First-principles data

Sc2Cu2C (R-3m), at the lattice parameters of Sc2Ag2C by PBEsol → mean density of states in a window of roughly ±0.2 eV centred on E_F 0.486 states/eV per atom, ħω_p (directional average) 3.087 eV, Drude ħω_p (ab-plane component) 3.521 eV, free-carrier plasma energy in the c direction 1.946 eV, ⟨ρλ⟩ (orientational average) 19.20 10⁻¹⁶ Ω m², product of resistivity and electron mean free path in the ab plane 15.17 10⁻¹⁶ Ω m²
HfZrSnS6 (Cm) by vdW-DF3-opt1 → E_f -1.29 eV per atom
RbTlS (P3m1) by r²SCAN → one-third of the trace of the high-frequency dielectric tensor 5.050, mean long-wavelength refractive index 2.247
YRuSi (P-6m2) by HSE06 → theoretical E_g 0.00 eV
H2SeCl (P1), under 8 GPa pressure by rVV10 (remark: without LO-TO splitting) → highest-frequency Γ mode without LO–TO splitting 2213 cm^-1
YAuCuSi2 (I-4m2) by PET-OMAD-S (machine-learned potential) → bulk elastic modulus 121 GPa
Cd3Zn5S6Se2 (P3m1) by r²SCAN → hole conductivity effective mass (directional harmonic mean) 0.466 m0
Sr2Bi2O2S3 (C2/m) by PBEsol (remark: without LO-TO splitting) → highest-frequency Γ mode without LO–TO splitting 560 cm^-1
SnCd2Te3 (Pmn21) by SCAN+rVV10 (remark: doubtful: it includes the strain energy of another functional's geometry) → E_f -0.27 eV per atom
CaIn2PbBr6 (R3), -3% axial strain in the [0001] direction by r²SCAN → static k value 18.5
Rb2Te5 (C2/m), at the lattice parameters of Cs2Te5 by HSEsol → theoretical E_g 1.03 eV
CsClI6 (R-3m) by LDA (remark: doubtful: the gap is so narrow that the bands may be inverted) → hole conductivity effective mass (directional harmonic mean) 1.116 m0
Zr3Si3N8 (R-3m) by PET-OMat-S (machine-learned potential) → E_f -1.00 eV per atom
Sn4PbSe5 (I4/m) by MACE-MPA-0 (machine-learned potential) → average volume per atom 28.2 Å³ per atom
Ni5Al3 (Cmmm) by PET-OMAD-S (machine-learned potential) → Voigt–Reuss–Hill shear modulus 88.78 GPa, VRH Young's modulus 227.3 GPa, isotropic Poisson ratio (VRH) 0.280, aggregate compressional wave velocity V_P 6.506 km/s, transverse wave speed c_T in a polycrystalline solid 3.596 km/s, Debye temperature (elastic) 531.3 K; vs measured: Young's modulus 196 GPa
BiInS3 (P21/m), +1.6% biaxial strain in the (010) plane, other dimensions held by PBEsol → lowest ω_opt(Γ) (< 0 if imaginary) 41.15 cm^-1, one-third of the trace of the high-frequency dielectric tensor 9.969, mean long-wavelength refractive index 3.157
titanium(I) fluoride (R-3m), under 3 GPa pressure by r2SCAN+D3(BJ)-ATM → theoretical E_g 0.00 eV
CsK2ScP2O8 (P-3m1) by HSE06 → theoretical smallest direct gap 6.308 eV
ZrRu2Ge (P4/mmm) by MS2 → average volume per atom 15.1 Å³ per atom
Ca4Mn4Sn3Ge (I4mm) by LDA (remark: not the ground state) → magnetization M 1.00 μB/atom
plumbous oxide (P63/mmc) by WC → theoretical E_g 0.00 eV; vs measured: PbO (litharge (α, tetragonal), P4/nmm): band gap 1.9 eV
Mg2Ge2P3N (C2) by PBEsol → E_f -0.33 eV per atom
stannic sulfide (P42/nmc) by r2SCAN+D3(BJ) → theoretical E_g 1.44 eV; vs measured: SnS2 (P-3m1): band gap 2.22 eV (single crystal, n-type, grown by chlorine vapor transport)
SnSi5C6 (P31m) by mBEEF → m_e* 0.39 m0